Crystal  System  Theory  E⊥(H) at t = 2.2 fs [eV]  E⊥(H) at t = 4.77 fs [eV]  E⊥(H) at t = 8.28 fs [eV]  E⊥(H) at t = 12.55 fs [eV]  E⊥(H) at t = 21.03 fs [eV]
initially bare Mo(110), then modified (added H: 14.3 per nm²)  recoil ejection of H from the surface, kick along the outward normal to the H atom, which has 3 H-Mo bonds to the surface and is outermost, 0.84 nm² cell at 0 K, one trajectory after a recoil of 3.303 eV  r2SCAN molecular dynamics  2.76  1.69  0.71  0.36  0.17